DFT results

| compound | case | theory | remark | result |
|---|---|---|---|---|
| Ba<sub>2</sub>HfO<sub>4</sub> member of the Ruddlesden-Popper homologous series | (001) film at -2% biaxial strain, space group I4/mmm | DFT-PBEsol | not checked against measurements | theoretical electronic band gap 3.31 eV |
| La-doped zinc-blende Al<sub>0.75</sub>Sc<sub>0.25</sub>N (8.33% of cations replaced) | stress-free, one quasi-random Al32Sc12La4N48 cell | r²SCAN+rVV10 | the same calculation in HSE06 missed its lab check | theoretical electronic band gap (counting any defect levels) 2.81 eV |
| B-substituted wurtzite Al<sub>0.67</sub>Sc<sub>0.33</sub>N (16.7% cation-site substitution) | (0001) film at +1% biaxial strain, one quasi-random Al24Sc16B8N48 cell | HSE06 on r²SCAN+rVV10 geometries | this method missed its lab check | theoretical electronic band gap (counting any defect levels) 3.20 eV |
| polar orthorhombic (Pca21) HfO2 with Y on 6.25% of the cation sites, compensating vacancies on 1.56% of the O sites and uncompensated vacancies on 3.12% of the O sites | stress-free, one quasi-random Hf30Y2O61 cell, lowest unconstrained path found for polarization reversal in 32 formula units | HSE06 on r²SCAN+rVV10 geometries | an electronic state is unsure; the saddle is unconfirmed | theoretical electronic band gap (at the transition state) 1.53 eV |
| polar orthorhombic ZrO<sub>2</sub> (space group 29) with a cation-site Ti fraction of 25% | stress-free, one quasi-random Zr24Ti8O64 cell, lowest unconstrained path found for polarization reversal in 32 formula units | HSE06 on r²SCAN+rVV10 geometries | - | theoretical electronic band gap (at the transition state) 4.90 eV |
| rutile TiO2 with 1 Sn for Ti in 8 formula units | (101) film clamped to the lattice of SnO2, space group P1 | HSE06 on r²SCAN+rVV10 geometries | not checked against measurements; for one orientation of the dopants | theoretical electronic band gap 3.70 eV |
| O-deficient, Nd-doped monoclinic HfO<sub>2</sub> (P21/c), 6.25% of cation sites holding Nd and 1.56% of O sites empty for charge neutrality | stress-free, one quasi-random Hf30Nd2O63 cell | HSE06 on r²SCAN+rVV10 geometries | not checked against measurements; 4f levels left out | theoretical electronic band gap (counting any defect levels) 5.05 eV |
| Er-substituted wurtzite AlN (16.7% cation-site substitution) | stress-free, one quasi-random Al40Er8N48 cell, lowest unconstrained path found for polarization reversal in 48 formula units | HSE06 on r²SCAN+rVV10 geometries | 4f levels left out | theoretical electronic band gap (at the transition state) 4.17 eV |
| van der Waals stack of two oppositely oriented HfS<sub>2</sub> monolayers in the AbC AcB arrangement | under a vertical pressure of 2 GPa, sites lettered from the bottom, anions in capitals | rev-vdW-DF2 with spin-orbit coupling | not checked against measurements | theoretical electronic band gap 1.04 eV |
| Zn-Si co-doped h-BN-like AlN (8.33% Zn, 8.33% Si of cation sites), constrained to be planar | clamped to the wurtzite phase's (0001) plane at +3% biaxial strain, one quasi-random Al40Zn4Si4N48 cell | DFT (LDA) | the same calculation in HSE06 missed its lab check | theoretical electronic band gap (counting any defect levels) 3.22 eV |
| (La + Ta)-doped rutile TiO<sub>2</sub> (16-f.u. cell, Ti sites substituted with 1 La and 1 Ta) | lowest arrangement found, stress-free, space group P1 | DFT (LDA) | not checked against measurements; the rutile cell is partly reconstructed; the rutile cell can't hold a distortion that may lower it | theoretical electronic band gap 1.92 eV |
| Zr-substituted anatase TiO<sub>2</sub> (5 Zr on Ti sites per 8 formula units) | one quasi-random cell, stress-free, space group P2 | DD-PBE0 on r²SCAN+rVV10 geometries | not checked against measurements | theoretical electronic band gap 4.63 eV |